Computed values

crystal & functional & remark & result \\
\hline
the gas-phase reaction ReCp(CO)2(NMe3) → ReCp(CO)(NMe3) + CO & ωB97M(2)//PBE0-D3(BJ) & not checked against measurements & bond dissociation enthalpy, ΔH_298 271.1 kJ/mol \\
decomposition of surface-bound AlCl3 to surface-bound AlCl2 and chlorine adatom on Mo(111) & r²SCAN+rVV10//rev-vdW-DF2 & the same calculation in rev-vdW-DF2 missed its lab check; it probably has a faster way to split & Ea from the adsorbed reactant 0.29 eV; ETS − E(gas-phase reactant) -4.06 eV \\